Computed values

[RPBE ΔSCF on r2SCAN+rVV10 geometries] bare C54-TiSi2(001), surface Ti atom (bonded to H and 8 Si, and to C and Pt of the adsorbate; level with the adsorbate-free surface's top heavy atom) beside reacted Pt(MeCp)Me3 (split into C3H9Pt (on Si and Ti) and C6H7 (on Ti)), coverage 0.64 per nm² (remark: its lab check passed, but had no case like this; the thin slab distorts; the surface is metastable, as it has a lower form; its calibration, in a metal, may not carry over; other products may be lower): binding energy E_b of the titanium 2p3/2 level with respect to the Fermi energy after calibration to one experimental line = 453.95 eV
[RPBE ΔSCF on r2SCAN+rVV10 geometries] clean TiN(100), surface Ti atom (bonded to 5 N and H; 0.1 Å below the adsorbate-free surface's top heavy atom) beside intact adsorbed Ta(NMe2)5, adsorbed at a surface density of 0.86 × 10¹⁴ per cm² (remark: its lab check passed, but had no case like this; its calibration, in a metal, may not carry over): binding energy E_b of the titanium 2p3/2 level with respect to the Fermi energy after calibration to one experimental line = 454.74 eV
[r2SCAN ΔSCF] TiN(001)/m-HfO2(010)/TiN(001) stack with 7.5 extra O atoms per nm², Ti atom (bonded to 1 O at 1.95 Å and 5 N at 2.01 to 2.33 Å; 2.4 Å from the defect's centre; in the electrode's outer plane) at an O vacancy (2.1 Å into the monoclinic HfO2(010) from the electrode's outer plane) in a stack (remark: atoms' shifts narrowly missed their lab check; one small model of the interface; includes a wider rearrangement of the stack): binding energy of the titanium 2p3/2 core level from the Fermi energy, calibrated using one experimental line = 456.09 eV, E_B(Ti 2p) − mean E_B(Ti 2p, defect-free electrode interior) = 0.94 eV